First-principles data

rev-vdW-DF2 gives (benzene)(1,3-cyclohexadiene)ruthenium adsorbed on bare Mo(110) (molecular adsorption, coverage 0.89 nm⁻²) (remark: partly dissociated, with a bond stretched by over 18%) a closest bonding distance of adsorbate Ru to surface Mo of 2.62 angstrom.
rev-vdW-DF2 gives tricarbonyl(2,3-dimethylbutadiene)ruthenium adsorbed on bare β-Mo2N(001) (coverage 0.69 per nm², intact) (remark: partly dissociated, with a bond stretched by over 18%; the surface is metastable, as it has a lower form) a closest bonding distance of adsorbate Ru to surface Mo of 2.63 angstrom.